{"compound": "La₃NbBi₅", "space_group": "No. 193", "method": "PET-OMat-S (machine-learned potential)", "GH [GPa]": 25.44, "polycrystalline Young's modulus (Hill) [GPa]": 65.82, "elastic stiffness coefficient c11 [GPa]": 89.13, "elastic stiffness coefficient c12 [GPa]": 44.00, "elastic stiffness coefficient c13 [GPa]": 31.28, "elastic stiffness coefficient c33 [GPa]": 88.04}
{"compound": "MgZn₅Se₄Te₂(10-10) surface", "space_group": "No. 157", "system": "18.5 Å thick film", "method": "PBEsol", "γ_surf [J m-2]": 0.31}
{"compound": "HfZrBi(110) surface", "space_group": "No. 107", "system": "10.6 Å thick film", "method": "HSE06", "D(E) averaged from about 0.2 eV below to about 0.2 eV above EF [states/eV per atom]": 0.750}
{"compound": "ZrNb₂MoS₈", "space_group": "No. 44", "system": "neutral S vacancy defect (site 4 of 4), 24 atoms per supercell, pure elements as reference", "method": "r2SCAN+D3(BJ)", "remark": "doubtful: it includes the strain energy of another functional's geometry", "formation enthalpy [eV]": 2.36}
{"compound": "CaCo₂P₂", "space_group": "No. 154", "system": "As substitutional on P, x_As = 16.7%", "method": "HSE06", "theoretical largest eigenvalue gap in the neighborhood of the Fermi level [eV]": 0.673, "theoretical energy separation between the highest filled and lowest empty states [eV]": 0.673}
{"compound": "Sc₂MoGa₅", "space_group": "No. 107", "method": "r2SCAN", "a [Å]": 6.185, "c-axis lattice parameter [Å]": 6.945, "ρ [g cm⁻³]": 6.682, "mean nearest-neighbour (NN) spacing [Å]": 2.643, "closest atom–atom distance [Å]": 2.585}
{"compound": "RuCu₆Ni₂", "space_group": "No. 71", "method": "HSE06", "remark": "doubtful", "cell volume per atom [Å³/atom]": 12.3}
{"compound": "PbCd₂ZnSe₄(010) surface", "space_group": "No. 8", "system": "4.2 Å thick film", "method": "PET-MAD-S 1.6 (machine-learned potential)", "γ_surf [J m-2]": 0.22}
{"compound": "Rh₂NiAl", "space_group": "No. 225", "method": "LDA", "net spin moment [μ_B/atom]": 0.36}
{"compound": "NaMn₃O₆(010) surface", "space_group": "No. 12", "system": "8.4 Å thick film", "method": "PBEsol+DMFT", "max. long-lived d moment (PM state) [μ_B]": 3.875, "largest instantaneous d-shell moment m_inst [μ_B]": 3.973}
{"compound": "La₄HfAs₅", "space_group": "No. 79", "method": "PBEsol", "theoretical bandgap [eV]": 0.00}
{"compound": "SrAuAg₂", "space_group": "No. 160", "method": "PBEsol", "D(E) averaged from about 0.4 eV below to about 0.4 eV above EF [states/eV per atom]": 0.341}
{"compound": "InSn3", "space_group": "P63/mmc", "system": "(0001) surface, 8.2 Å film", "method": "PBEsol", "work function Φ [eV]": 3.80}
{"compound": "Sc₂ZrO(100) surface", "space_group": "No. 65", "system": "4.8 Å thick film", "method": "PBEsol", "D(E) averaged from about 0.2 eV below to about 0.2 eV above EF [states/eV per atom]": 1.170}
{"compound": "CaMg₆Zn₆(10-11) surface", "space_group": "No. 191", "system": "8.4 Å thick film", "method": "optB88-vdW", "remark": "doubtful", "D(E) averaged from about 0.2 eV below to about 0.2 eV above EF [states/eV per atom]": 0.408}
{"compound": "Ba₂AgIn₂", "space_group": "No. 12", "system": "Mg substitutional on In (3-fold site), 1 out of 12", "method": "PBEsol", "D(E) averaged from about 0.4 eV below to about 0.4 eV above EF [states/eV per atom]": 0.620}
{"compound": "Hf₃S₂Se₃Te", "space_group": "No. 8", "system": "isolated sheet, 2L", "method": "HSE06+D3", "theoretical bandgap [eV]": 0.73}
{"compound": "Sr₃Ga₃Ge₂TaO₁₄", "space_group": "No. 150", "system": "Si substitutional on Ga, 1 out of 6", "method": "HSE06", "theoretical largest eigenvalue gap in the neighborhood of the Fermi level [eV]": 5.171, "theoretical energy separation between the highest filled and lowest empty states [eV]": 0.000}
{"compound": "RbInW₂O₈", "space_group": "No. 164", "system": "P substitutional on O (1-fold site), x_P = 12.5%", "method": "PBEsol+SOC", "total spin magnetic moment of the cell [μ_B]": 1, "maximum local spin moment [μ_B]": 0.323, "maximum magnitude of the site-projected orbital moment [μ_B]": 0.096}
{"compound": "La2Pd5Ge2", "space_group": "P4/mmm", "system": "neutral Pd-on-La antisite (12-fold site), 36-atom cell", "method": "HSE06", "D(E) averaged from about 0.4 eV below to about 0.4 eV above EF [states/eV per atom]": 0.421}
{"compound": "Sn₅SiGe₆", "space_group": "No. 1", "method": "HSE06", "D(E) averaged from about 0.4 eV below to about 0.4 eV above EF [states/eV per atom]": 0.051}
{"compound": "USb₂O₆", "space_group": "No. 12", "system": "isolated sheet, layer number N = 1", "method": "rVV10", "valence band maximum below the vacuum level [eV]": 6.43}
{"compound": "W₄Co₈Ni₃Pt", "space_group": "No. 139", "method": "MACE-MPA-0 (machine-learned potential)", "GH [GPa]": 138.5, "polycrystalline Young's modulus (Hill) [GPa]": 353.5, "max. Γ phonon freq. (computed cell) [cm-1]": 278.4, "enthalpy of mixing ΔH_mix from the P4/mmm end members WCo₂Pt and WCo₂Ni [meV atom⁻¹]": 5.492, "Poisson's ratio νH in the Hill approximation": 0.276, "speed of sound (longitudinal, polycrystalline) [km s⁻¹]": 5.739}
{"compound": "Hf5Si3", "space_group": "P63/mcm", "system": "Bi substituting for Si, 1 in 12", "method": "PBEsol", "D(E) averaged from about 0.4 eV below to about 0.4 eV above EF [states/eV per atom]": 0.518}